DFT results

## (11-1) EuCsAsSe3 surface (space group P21/c)
r2SCAN+rVV10 results
surface energy: 0.36 J/m²

## U2NiC3 (uranium nickel carbide) (space group Pnma), (001) surface
r2SCAN results
surface energy: 1.86 J/m²

## LuAg16In7B8S32 (space group I-4), (102) surface
r2SCAN results
surface energy: 0.40 J/m²

## (0001) InGeTe3 surface (space group P-31m)
r2SCAN results
surface energy: 0.04 J/m²

## Pt31IrS32 (space group Immm), (112) surface
r2SCAN results
surface energy: 1.25 J/m²

## CsYW2O8 (space group C2/c), (11-2) surface
r2SCAN results
surface energy: 0.63 J/m²

## (0001) AlHf3C2 MAX phase surface
r2SCAN results
surface energy: 2.09 J/m²

## Sc4Ni3Rh (space group Pmmm), (001) surface, no spin
r2SCAN results
surface energy: 1.47 J/m²

## (111) pyrochlore Ru2Lu2O7 surface
r2SCAN results
remark: may be polar
surface energy: 1.35 J/m²

## (101) PrAsTe surface (space group Pnma)
r2SCAN+rVV10 results
surface energy: 0.86 J/m²

## (103) SnNi3Zn4Mg24O32 surface (space group I4/mmm)
r2SCAN results
remark: perhaps lowered by a distortion
surface energy: 1.36 J/m²

## Tb2Ni2Sn intermetallic (space group P4/mbm), (211) surface, spin polarization neglected
r2SCAN results
surface energy: 1.23 J/m²

## CaGa10O16 (space group R3m), (11-20) surface
r2SCAN results
surface energy: 1.27 J/m²

## Sc3ZrN4 (scandium zirconium nitride) (space group Cmmm), (201) surface
r2SCAN results
surface energy: 1.44 J/m²

## Ni2TiSi (nickel titanium silicide) (space group Fm-3m), (311) surface, spin polarization neglected
r2SCAN results
surface energy: 2.01 J/m²

## SrRhBi2 intermetallic (space group Immm), (001) surface
r2SCAN+rVV10 results
surface energy: 0.72 J/m²